Computed values

Task: estimate the DFT-r2SCAN result for YRh12B6 (R-3m).
Answer: principal EFG component Vzz at the Y site -5.47 ×10²¹ V/m², asymmetry parameter of the electric field gradient at Y 0.00, principal EFG component Vzz at the B site 0.62 ×10²¹ V/m², asymmetry parameter of the electric field gradient at B 0.79, magnitude of the B quadrupole coupling constant 0.605 MHz and highest NQR transition frequency for B 0.332 MHz

Task: estimate the DFT-r2SCAN result for Mn6FePt (No. 123).
Answer: N_3d(EF) of Mn in states/(eV·Mn atom) 0.43, N_3d(EF) of Fe in states/(eV·Fe atom) 0.56 and N_5d(EF) of Pt in states/(eV·Pt atom) 0.093

Task: estimate the DFT-r2SCAN result for LaMg2Ni2 (No. 12).
Answer: rigidity modulus 24.8 GPa, elastic modulus (E) 65.4 GPa, lateral contraction ratio ν 0.32, mass per unit volume 4.97 g/cm^3, inverse volume compressibility 59.6 GPa and elastic anisotropy index Aᵁ 1.3

Task: estimate the DFT-HSE06 result for Yb3SbIBr2 (No. 123).
Answer: calculated energy gap 1.21 eV

Task: estimate the r²SCAN shifted to the HSE06 gap result for K2PuW3O12 (No. 166).
Answer: index of refraction at 589 nm for light polarized perpendicular to the c-axis 2.15 and index of refraction along c at a wavelength of 589 nm 2.31

Q: What does DFT-r2SCAN give for K5Hg3F12 (No. 189)?
A: The cell volume per atom is 17.6 Å^3/atom.

Task: estimate the DFT-r2SCAN result for Sr7Ni (No. 15).
Answer: μ_Ni 0.15 μ_B

Task: estimate the r²SCAN+rVV10 result for Cs2Rb3LiI6 (No. 12).
Answer: ⟨V_Bader⟩(Cs) 40.7 Å^3, ⟨V_Bader⟩(Rb) 31.4 Å^3, ⟨V_Bader⟩(Li) 5.3 Å^3 and ⟨V_Bader⟩(I) 63.0 Å^3

Q: What does r²SCAN+rVV10 give for CsSiTe3 (No. 9)?
A: The hydrostatic pressure coefficient of the energy gap is -123 meV/GPa, the calculated V(dE_g/dV) is 1.73 eV, the calculated logarithmic volume derivative of the minimum direct bandgap is 1.73 eV and the inverse volume compressibility is 14.1 GPa.

Task: estimate the DFT-r2SCAN result for Nb3V3Pt2 (No. 155).
Answer: principal EFG component Vzz at the Nb site 7.63 ×10²¹ V/m², asymmetry parameter of the electric field gradient at Nb 0.05, magnitude of the Nb quadrupole coupling constant 59.0 MHz, highest NQR transition frequency for Nb 9.84 MHz, principal EFG component Vzz at the V site 1.58 ×10²¹ V/m² and asymmetry parameter of the electric field gradient at V 0.20

Q: What does DFT-r2SCAN give for BaCaAg10 (No. 47)?
A: The 450 nm reflectance is 69 %, the 550 nm reflectance is 77 %, the 633 nm reflectance is 79 % and the 650 nm reflectance is 80 %.

Q: What does DFT-r2SCAN give for Sr2Cu7 (No. 166)?
A: The E_form is 0.00 eV atom⁻¹.

Q: What does DFT-r2SCAN give for Sr3YAg4 (No. 123)?
A: The DOS at EF is 0.84 per eV per atom.

Q: What does DFT-r2SCAN give for V3Mn4Ga (No. 47)?
A: The V–Mn nearest-neighbor distance is 2.56 Å and the Mn–Ga nearest-neighbor distance is 2.60 Å.

Q: What does DFT-r2SCAN give for Y3MgPd2CuAl2 (No. 38)?
A: The ε″ (interband, 0.5 eV) is 67, the ε″ (interband, 0.75 eV) is 50, the ε″ (interband, 1 eV) is 31, the ε″ (interband, 1.25 eV) is 22, the ε″ (interband, 1.5 eV) is 18 and the ε″ (interband, 2 eV) is 17.

Task: estimate the r²SCAN+rVV10 result for SnTaS4 (No. 12).
Answer: DOS at EF 0.44 per eV per atom